DFT results

With ωB97M-V//ωB97X-D3(BJ), we obtain for the gas-phase dissociative ionization e⁻ + Y(NH2)(OEt)2 → Y(NH2)(OEt)⁺ + OEt + 2 e⁻ (remark: not checked against measurements; a structure keeps a stray imaginary mode) a thermodynamic threshold energy at 0 K of 10.18 eV.
Calculations on Si3Ge (P-4m2) with a substitutional Be concentration of 7.5×10²⁰/cm³ (2.08% of Si lattice sites) (ordered alloy, periodic neutral dopants, site beside 2 Si and 2 Ge, undoped r2SCAN lattice, site symmetry mm2, no SOC) with LAK on r2SCAN geometries (remark: not checked against measurements; another form is close in energy, and other methods may prefer it) yield a Fermi level depth below the valence band maximum (undoped host, rigid-band approximation, same hole concentration) of 0.422 eV and an electronic density of states at EF from the undoped band structure, held rigid with the same number of valence band holes of 6e+21 per eV per cm³.
With r2SCAN+rVV10, we obtain for a shorted capacitor of wurtzite Al0.67Sc0.33N (0001) between Si-ended CoSi2(111) electrodes (8 cation planes thick, ordered alloy with zigzag chains of the rarer cation, fluorite-type CoSi2 strained to fit the film, abrupt single-domain model, polarized from bottom to top, with one N vacancy in the outermost layer at the bottom interface, one per 83 Å², neutral cell, planes counted from the interface that the polarization points away from) (remark: not checked against measurements; an electrode reconstructed) a Bader charge averaged over the cations in cation plane 7 of 2.23 e and a Bader charge averaged over the cations in cation plane 8 of 2.15 e.
With ωB97X-D3(BJ), we obtain for the reactant complex of the gas-phase protolysis Ir(Me-amd)(CO)2 + HCl → IrCl(CO)2 + HMe-amd (singlet; HMe-amd: N,N'-dimethylacetamidine, Me-amd: N,N'-dimethylacetamidinate) an Ir–N distance (bond broken in the reaction) of 2.08 Å, a Mayer bond order (MBO) of the Ir–N bond cleaved during the reaction of 1.08, a H–Cl distance (bond broken in the reaction) of 1.33 Å, a Mayer bond order (MBO) of the H–Cl bond cleaved during the reaction of 0.79, an Ir-Cl bond distance (bond that forms during the reaction) of 3.45 Å and a Mayer bond order of the Ir–Cl bond formed in the reaction of 0.09.